DFT results

## K2HgPbO4 [P2/m, monoclinic]
HISS+SOC results
computed band-gap energy: 2.1 eV

## TaW2MoP4 [C2, monoclinic]
WC results
remark: doubtful: it includes the strain energy of another functional's geometry
formation energy from the elements: -0.7 eV atom⁻¹

## W2Co [I4/mcm, tetragonal]
LDA results
remark: doubtful: it includes the strain energy of another functional's geometry
formation energy from the elements: 0.0 eV atom⁻¹

## Ca3ZnO [Pm-3m, cubic]
MACE-MPA-0 (machine-learned potential) results
wavenumber of the lowest-lying optical phonon at the Brillouin zone centre (negative if imaginary): 70.73 cm^-1

## pyrochlore Lu2Ti2O7 [Fd-3m], +1% uniaxial strain along [001]
r2SCAN results
E(ε) − E(0): 1.119 meV/atom
uniaxial stress σ (positive in tension): 3.161 GPa

## Sc3Co2PdAg3Zn3 [Imm2, orthorhombic]
PBEsol results
magnetic moment per atom: 0.1 μ_B/atom

## Ga3Al2PAs4 [R3m, rhombohedral], -2.4% uniaxial strain along [11-20]
HSE06 results
⟨ε⊥⟩: 0.542 %

## KAgRbIrH6 [F-43m]
r2SCAN results
wavenumber of the lowest-lying optical phonon at the Brillouin zone centre (negative if imaginary): -405.5 cm^-1
average electronic part of the relative permittivity: 4.336
static refractive index n(0) averaged over directions: 2.082
double refraction (ne − no): 0.000

## ZrMoPt4 [Pmmm, orthorhombic]
PBEsol results
wavenumber of the lowest-lying optical phonon at the Brillouin zone centre (negative if imaginary): 73.52 cm^-1

## Hf2AlSi2 [Immm, orthorhombic], -0.8% biaxial strain in the (010) plane
HSE06 results
cell volume per atom: 17 Å3/atom

## Ba2ZnTe2F2 [P-4m2, tetragonal], +2.25% shear strain between [001] and [100]
r2SCAN results
remark: without LO-TO splitting
ω_max(Γ): 259 cm^-1

## K3NaC4N4 [Fmm2]
r2SCAN results
remark: doubtful
reciprocal of the direction-averaged inverse hole effective mass: 3.745 m_e

## Cd6TeS4Se [Cm, monoclinic]
HSE06 results
formation energy from the elements: -0.7 eV atom⁻¹

## TaMoN2 [P321]
PBEsol results
wavenumber of the lowest-lying optical phonon at the Brillouin zone centre (negative if imaginary): 105.2 cm^-1

## La2PtGa [Amm2, orthorhombic]
SevenNet-l3i5 (machine-learned potential) results
formation energy from the elements: -0.9 eV atom⁻¹

## V4TeSe [Imma, orthorhombic]
LDA results
cell volume per atom: 17 Å3/atom